{"formula": "Bi2CaO6Ti", "sg": "R3, No. 146", "xc": "DFT-PBEsol", "mean electron effective mass [electron masses]": 1.44}
{"formula": "KLaS2 (potassium lanthanum sulfide)", "sg": "R-3m, No. 166", "xc": "DFT (LDA)", "mean electron effective mass [electron masses]": 0.66}
{"formula": "zinc-blende GeSi", "xc": "WC", "mean electron effective mass [electron masses]": 0.27}
{"formula": "HfO5PbSi", "sg": "C2/c, No. 15", "case": "constrained to the CaHfSiO5 lattice", "xc": "DFT-HSE06", "remark": "doubtful", "mean electron effective mass [electron masses]": 1.17}